Within a mean-field microkinetic model on optB88-vdW//rev-vdW-DF2 (worse than guessing on published processes), two-step (AB) thermal ALD of Mo on single-crystal Mo(110), A = MoOCl3, B = N2H4 (doses: 10 Pa for 2 s then 100 Pa for 10 s, with 5 s purges) (remark: this model missed its lab check; saturation is unsure, as dense layers rebuild the surface; no growth of Mo, with solid MoN favoured; that may be false, as this functional puts deposition too far uphill; not yet steady; the outcome rests on a by-product's vapour pressure, which is very unsure) is found to have a net growth per cycle of molybdenum at a deposition temperature of 100 °C of 0.00 atoms/nm².